HfO2 in Pca21, La on Hf's site next to interstitial H, charge +1, spin 1/2, about C1 symmetry, nucleus: Hf with 7 O at 2.02 to 2.29 Å, 2.09 Å from the atom with the most spin; DD-PBE0 on HSE06 geometries (remark: a lower, rearranged state exists; the electron may be partly the host's own; the isotropic part lacks core polarization); isotropic component of the ¹⁷⁷Hf hyperfine tensor: -24.2 MHz; ¹⁷⁷Hf anisotropic hyperfine parameter b (A∥ = a + 2b): -0.97 MHz